Co$_3$NiCu$_8$ in P$\bar{3}$m1 by PBEsol => heat of formation 0.08 eV per atom
Hf$_2$Ta$_2$CN$_3$ in Pmmm by PBEsol => heat of formation -1.36 eV per atom
ordered BaCaSi$_{0.5}$Ge$_{0.5}$S$_4$ in Pm by PBEsol => heat of formation -1.56 eV per atom
VWCN in Pm by PBEsol => heat of formation -0.68 eV per atom
ordered CdS$_{0.25}$Se$_{0.25}$Te$_{0.5}$ in R3m by PBEsol => heat of formation -0.46 eV per atom
Ca$_2$Rh$_3$Mg in R$\bar{3}$m by PET-OMat-S (machine-learned potential) => heat of formation -0.40 eV per atom
alpha-KHF$_2$ by r2SCAN+D3(BJ) => heat of formation -2.46 eV per atom [experiment: formation enthalpy -221.72 kcal/mol (α, 298 K)]
ordered CdSe$_{0.8}$Te$_{0.2}$ in C2/m by rev-vdW-DF2 (remark: doubtful: it includes the strain energy of another functional's geometry) => heat of formation -0.44 eV per atom
ordered Sc$_{0.5}$In$_{0.25}$Ga$_{0.25}$N in Cmmm by TPSS (remark: doubtful: it includes the strain energy of another functional's geometry) => heat of formation -0.91 eV per atom
PtAl4Sn in P4/mmm by PET-OMat-S (machine-learned potential) => heat of formation -0.36 eV per atom
MgHf2C in R3m by SCAN => heat of formation -0.55 eV per atom
CdPdNiIn in F$\bar{4}$3m by PBEsol => heat of formation -0.26 eV per atom
Hg$_3$Sb$_2$Cl$_2$ in P$\bar{1}$ by r2SCAN+D3(BJ) => heat of formation -0.36 eV per atom
Mg$_4$Sc$_3$Ag in Im$\bar{3}$m by PBEsol => heat of formation -0.03 eV per atom
NbVF$_6$ in I4/mmm by BLYP => heat of formation -3.08 eV per atom
In$_2$NP in R3m by HSE06 => heat of formation 0.07 eV per atom
RuGe$_2$ in Pnnm by r²SCAN => heat of formation -0.04 eV per atom
NbMnPt2 in I4/mmm by PBEsol (remark: not the ground state) => heat of formation -0.54 eV per atom
CsClF$_6$ in R$\bar{3}$ by r²SCAN => heat of formation -1.29 eV per atom
Ga$_3$AsSb$_2$ in P$\bar{3}$m1 by HSE06 (remark: doubtful: it includes the strain energy of another functional's geometry) => heat of formation 0.02 eV per atom
K$_2$NaI$_2$Br in Immm by r²SCAN => heat of formation -1.82 eV per atom
AuSn$_2$In in I4/mmm by r2SCAN+D3(BJ)-ATM => heat of formation 0.11 eV per atom
ZnN$_6$ in C2 by r²SCAN (remark: doubtful: two programs disagree under PBEsol) => heat of formation 0.40 eV per atom [experiment: ZnN6 (phase not stated): formation enthalpy 0.315 eV/atom]
In$_2$Al$_4$P$_3$As$_3$ in P3m1 by N12 => heat of formation -0.30 eV per atom